compound	case	theory	result
pair of neutral Ar and Hf atoms in vacuum	lowest-energy electronic state found	scalar-relativistic r²SCAN	ε_HOMO(R = 0.3 Å) -3.49 eV; ε_HOMO(R = 0.35 Å) -3.50 eV; ε_HOMO(R = 0.4 Å) -3.19 eV; ε_HOMO(R = 0.45 Å) -3.93 eV; ε_HOMO(R = 0.5 Å) -3.89 eV; ε_HOMO(R = 0.6 Å) -3.90 eV
pair of neutral Li and Hg atoms in vacuum	lowest-energy electronic state found	scalar-relativistic r²SCAN	ε_HOMO(R = 1.5 Å) -2.73 eV; ε_HOMO(R = 1.6 Å) -2.66 eV; ε_HOMO(R = 1.8 Å) -2.82 eV; ε_HOMO(R = 2 Å) -2.88 eV; ε_HOMO(R = 2.2 Å) -2.94 eV; ε_HOMO(R = 2.4 Å) -3.01 eV
pair of neutral V and Te atoms in vacuum	lowest-energy electronic state found	scalar-relativistic r²SCAN	ε_HOMO(R = 1.3 Å) -4.19 eV; ε_HOMO(R = 1.4 Å) -3.69 eV; ε_HOMO(R = 1.5 Å) -4.08 eV; ε_HOMO(R = 1.6 Å) -4.33 eV; ε_HOMO(R = 1.8 Å) -4.04 eV; ε_HOMO(R = 2 Å) -4.18 eV
pair of neutral Pd and Ta atoms in vacuum	lowest-energy electronic state found	scalar-relativistic r²SCAN	ε_HOMO(R = 1.5 Å) -3.72 eV; ε_HOMO(R = 1.6 Å) -3.76 eV; ε_HOMO(R = 1.8 Å) -3.84 eV; ε_HOMO(R = 2 Å) -3.86 eV; ε_HOMO(R = 2.2 Å) -3.84 eV
pair of neutral Se and Lu atoms in vacuum	lowest-energy electronic state found	scalar-relativistic r²SCAN	ε_HOMO(R = 0.8 Å) -3.14 eV; ε_HOMO(R = 0.9 Å) -3.87 eV; ε_HOMO(R = 1 Å) -3.97 eV; ε_HOMO(R = 1.1 Å) -3.34 eV; ε_HOMO(R = 1.2 Å) -3.80 eV; ε_HOMO(R = 1.3 Å) -3.75 eV
pair of neutral Ne and Pb atoms in vacuum	lowest-energy electronic state found	scalar-relativistic r²SCAN	ε_HOMO(R = 0.6 Å) -5.37 eV; ε_HOMO(R = 0.7 Å) -5.12 eV; ε_HOMO(R = 0.8 Å) -4.71 eV; ε_HOMO(R = 0.9 Å) -4.20 eV; ε_HOMO(R = 1 Å) -3.93 eV; ε_HOMO(R = 1.1 Å) -4.49 eV
pair of neutral F and Co atoms in vacuum	lowest-energy electronic state found	scalar-relativistic r²SCAN	ε_HOMO(R = 0.125 Å) -7.80 eV; ε_HOMO(R = 0.15 Å) -6.31 eV; ε_HOMO(R = 0.2 Å) -6.19 eV; ε_HOMO(R = 0.25 Å) -6.28 eV; ε_HOMO(R = 0.3 Å) -6.60 eV; ε_HOMO(R = 0.35 Å) -5.19 eV
an isolated pair of neutral O and Pt atoms	lowest electronic state found	scalar-relativistic r²SCAN	ε_HOMO(R = 1.1 Å) -4.56 eV; ε_HOMO(R = 1.2 Å) -5.05 eV; ε_HOMO(R = 1.3 Å) -5.63 eV; ε_HOMO(R = 1.4 Å) -6.18 eV; ε_HOMO(R = 1.5 Å) -6.61 eV
an isolated pair of neutral N and Ti atoms	lowest electronic state found	scalar-relativistic r²SCAN	ε_HOMO(R = 1.4 Å) -4.19 eV
pair of neutral Ga and Sb atoms in vacuum	lowest-energy electronic state found	scalar-relativistic r²SCAN	ε_HOMO(R = 0.3 Å) -4.88 eV; ε_HOMO(R = 0.35 Å) -3.16 eV; ε_HOMO(R = 0.4 Å) -3.62 eV; ε_HOMO(R = 0.45 Å) -1.56 eV; ε_HOMO(R = 0.5 Å) -2.51 eV; ε_HOMO(R = 0.6 Å) -2.32 eV
an isolated pair of neutral Ni and W atoms	lowest electronic state found	scalar-relativistic r²SCAN	ε_HOMO(R = 0.8 Å) -4.78 eV; ε_HOMO(R = 0.9 Å) -4.64 eV; ε_HOMO(R = 1 Å) -4.53 eV; ε_HOMO(R = 1.1 Å) -4.40 eV; ε_HOMO(R = 1.2 Å) -4.22 eV; ε_HOMO(R = 1.3 Å) -4.00 eV
pair of neutral Ru and Pt atoms in vacuum	lowest-energy electronic state found	scalar-relativistic r²SCAN	ε_HOMO(R = 0.4 Å) -3.82 eV; ε_HOMO(R = 0.45 Å) -4.00 eV; ε_HOMO(R = 0.5 Å) -3.75 eV; ε_HOMO(R = 0.6 Å) -3.85 eV; ε_HOMO(R = 0.7 Å) -4.14 eV; ε_HOMO(R = 0.8 Å) -3.80 eV
an isolated pair of neutral S and Ga atoms	lowest electronic state found	scalar-relativistic r²SCAN	ε_HOMO(R = 1.8 Å) -6.59 eV; ε_HOMO(R = 2 Å) -6.51 eV
pair of neutral Be and Mg atoms in vacuum	lowest-energy electronic state found	scalar-relativistic r²SCAN	ε_HOMO(R = 2 Å) -3.58 eV; ε_HOMO(R = 2.2 Å) -3.94 eV; ε_HOMO(R = 2.4 Å) -4.05 eV; ε_HOMO(R = 2.6 Å) -4.16 eV
pair of neutral Ne and Cl atoms in vacuum	lowest-energy electronic state found	scalar-relativistic r²SCAN	ε_HOMO(R = 0.125 Å) -1.97 eV; ε_HOMO(R = 0.15 Å) -1.78 eV; ε_HOMO(R = 0.2 Å) -2.10 eV; ε_HOMO(R = 0.25 Å) -2.60 eV; ε_HOMO(R = 0.3 Å) -2.93 eV; ε_HOMO(R = 0.35 Å) -4.42 eV
an isolated pair of neutral In and Lu atoms	lowest electronic state found	scalar-relativistic r²SCAN	ε_HOMO(R = 0.4 Å) -4.17 eV; ε_HOMO(R = 0.45 Å) -4.35 eV; ε_HOMO(R = 0.5 Å) -3.42 eV; ε_HOMO(R = 0.6 Å) -3.75 eV; ε_HOMO(R = 0.7 Å) -4.29 eV; ε_HOMO(R = 0.8 Å) -4.14 eV
pair of neutral Ca and Au atoms in vacuum	lowest-energy electronic state found	scalar-relativistic r²SCAN	ε_HOMO(R = 2.2 Å) -3.30 eV
an isolated pair of neutral K and In atoms	lowest electronic state found	scalar-relativistic r²SCAN	ε_HOMO(R = 2 Å) -2.92 eV; ε_HOMO(R = 2.2 Å) -2.81 eV; ε_HOMO(R = 2.4 Å) -2.71 eV; ε_HOMO(R = 2.6 Å) -2.62 eV; ε_HOMO(R = 2.8 Å) -2.85 eV; ε_HOMO(R = 3 Å) -2.70 eV
pair of neutral Ne and Y atoms in vacuum	lowest-energy electronic state found	scalar-relativistic r²SCAN	ε_HOMO(R = 3 Å) -3.14 eV; ε_HOMO(R = 3.25 Å) -3.16 eV
an isolated pair of neutral Ti and I atoms	lowest electronic state found	scalar-relativistic r²SCAN	ε_HOMO(R = 1.2 Å) -4.11 eV; ε_HOMO(R = 1.3 Å) -3.82 eV; ε_HOMO(R = 1.4 Å) -3.85 eV; ε_HOMO(R = 1.5 Å) -3.28 eV; ε_HOMO(R = 1.6 Å) -3.48 eV; ε_HOMO(R = 1.8 Å) -3.51 eV
pair of neutral Ti and Ag atoms in vacuum	lowest-energy electronic state found	scalar-relativistic r²SCAN	ε_HOMO(R = 0.6 Å) -3.33 eV; ε_HOMO(R = 0.7 Å) -3.79 eV; ε_HOMO(R = 0.8 Å) -3.92 eV; ε_HOMO(R = 0.9 Å) -4.08 eV; ε_HOMO(R = 1 Å) -4.14 eV; ε_HOMO(R = 1.1 Å) -4.09 eV
pair of neutral Cl and Ge atoms in vacuum	lowest-energy electronic state found	scalar-relativistic r²SCAN	ε_HOMO(R = 0.2 Å) -4.41 eV; ε_HOMO(R = 0.25 Å) -4.43 eV; ε_HOMO(R = 0.3 Å) -4.43 eV; ε_HOMO(R = 0.35 Å) -4.60 eV; ε_HOMO(R = 0.4 Å) -3.73 eV; ε_HOMO(R = 0.45 Å) -2.87 eV
an isolated pair of neutral Ca and Bi atoms	lowest electronic state found	scalar-relativistic r²SCAN	ε_HOMO(R = 0.7 Å) -3.14 eV; ε_HOMO(R = 0.8 Å) -3.34 eV; ε_HOMO(R = 0.9 Å) -3.58 eV; ε_HOMO(R = 1 Å) -4.51 eV; ε_HOMO(R = 1.1 Å) -4.07 eV; ε_HOMO(R = 1.2 Å) -3.33 eV
pair of neutral B and Cr atoms in vacuum	lowest-energy electronic state found	scalar-relativistic r²SCAN	ε_HOMO(R = 0.8 Å) -3.33 eV; ε_HOMO(R = 0.9 Å) -4.03 eV; ε_HOMO(R = 1 Å) -3.84 eV; ε_HOMO(R = 1.1 Å) -3.81 eV; ε_HOMO(R = 1.2 Å) -3.76 eV; ε_HOMO(R = 1.3 Å) -3.71 eV
an isolated pair of neutral Li and Hf atoms	lowest electronic state found	scalar-relativistic r²SCAN	ε_HOMO(R = 0.9 Å) -3.97 eV; ε_HOMO(R = 1 Å) -3.93 eV; ε_HOMO(R = 1.1 Å) -3.89 eV; ε_HOMO(R = 1.2 Å) -3.84 eV; ε_HOMO(R = 1.3 Å) -3.79 eV; ε_HOMO(R = 1.4 Å) -3.71 eV
pair of neutral Cl and Cr atoms in vacuum	lowest-energy electronic state found	scalar-relativistic r²SCAN	ε_HOMO(R = 1.8 Å) -4.65 eV; ε_HOMO(R = 2 Å) -5.01 eV
an isolated pair of neutral Cr and Hg atoms	lowest electronic state found	scalar-relativistic r²SCAN	ε_HOMO(R = 0.7 Å) -4.14 eV; ε_HOMO(R = 0.8 Å) -3.25 eV; ε_HOMO(R = 0.9 Å) -2.96 eV; ε_HOMO(R = 1 Å) -3.08 eV; ε_HOMO(R = 1.1 Å) -3.35 eV; ε_HOMO(R = 1.2 Å) -4.80 eV
pair of neutral Cs and Os atoms in vacuum	lowest-energy electronic state found	scalar-relativistic r²SCAN	ε_HOMO(R = 1.5 Å) -4.56 eV; ε_HOMO(R = 1.6 Å) -4.67 eV; ε_HOMO(R = 1.8 Å) -4.10 eV; ε_HOMO(R = 2 Å) -3.49 eV; ε_HOMO(R = 2.2 Å) -3.80 eV; ε_HOMO(R = 2.4 Å) -3.76 eV
pair of neutral Li and Ag atoms in vacuum	lowest-energy electronic state found	scalar-relativistic r²SCAN	ε_HOMO(R = 0.8 Å) -3.55 eV; ε_HOMO(R = 0.9 Å) -3.56 eV; ε_HOMO(R = 1 Å) -3.84 eV; ε_HOMO(R = 1.1 Å) -4.16 eV; ε_HOMO(R = 1.2 Å) -4.38 eV; ε_HOMO(R = 1.3 Å) -4.51 eV
an isolated pair of neutral H and La atoms	lowest electronic state found	scalar-relativistic r²SCAN	ε_HOMO(R = 1.2 Å) -3.51 eV; ε_HOMO(R = 1.3 Å) -3.49 eV; ε_HOMO(R = 1.4 Å) -2.59 eV; ε_HOMO(R = 1.5 Å) -2.67 eV; ε_HOMO(R = 1.6 Å) -2.74 eV
pair of neutral Cu and As atoms in vacuum	lowest-energy electronic state found	scalar-relativistic r²SCAN	ε_HOMO(R = 0.6 Å) -6.68 eV; ε_HOMO(R = 0.7 Å) -6.63 eV; ε_HOMO(R = 0.8 Å) -7.10 eV; ε_HOMO(R = 0.9 Å) -5.85 eV; ε_HOMO(R = 1 Å) -5.50 eV; ε_HOMO(R = 1.1 Å) -5.16 eV
pair of neutral Mg and Cu atoms in vacuum	lowest-energy electronic state found	scalar-relativistic r²SCAN	ε_HOMO(R = 0.15 Å) -2.88 eV; ε_HOMO(R = 0.2 Å) -3.15 eV; ε_HOMO(R = 0.25 Å) -2.69 eV; ε_HOMO(R = 0.3 Å) -2.22 eV; ε_HOMO(R = 0.35 Å) -2.23 eV; ε_HOMO(R = 0.4 Å) -2.58 eV